Simulation summary

* bare (110)-oriented molybdenum surface, surface Mo atom (bonded to 10 Mo, and to S of the adsorbate; level with the adsorbate-free surface's top heavy atom) beside intact adsorbed COS, adsorbed at a surface density of 0.89 × 10¹⁴ per cm²: PBEsol ΔSCF on r²SCAN+rVV10 geometries (remark: its lab check passed, but had no case like this; partly dissociated, with a bond stretched by over 18%; at best metastable, as a reacted form is lower) core-level Mo 3d5/2 binding energy (from the Fermi level, calibrated to one measured line) 227.62 eV, core-level Mo 3d5/2 binding-energy shift (relative to the substrate's own line) -0.27 eV